DFT results

[r²SCAN] Al7As5Sb2 (#160), neutral vacant As site (VAs) (site 3 of 5), calculated in a cell of 42 atoms: average outward displacement of the defect's nearest neighbors = -0.208 Å, largest displacement magnitude among host-lattice atoms = 0.499 Å
[PBEsol] Sc3BiTe2 (#71), (001) slab, 12.4 Å thick: specific surface energy = 0.8 J/m2
[HSE06] GaAl5Sb6 (#146), neutral vacant Al site (VAl) (site 1 of 3), calculated in a cell of 48 atoms (remark: doubtful: the k-mesh, or the interpolation on it, may be too coarse): calculated largest Eg near the Fermi energy = 0.999 eV
[r2SCAN+rVV10] Ag5Cu4 (#12), Ag-site Pt (PtAg) (site 2 of 3), sublattice concentration 1/20: mean density of states in a window of roughly ±0.4 eV centred on EF = 0.293 states/eV per atom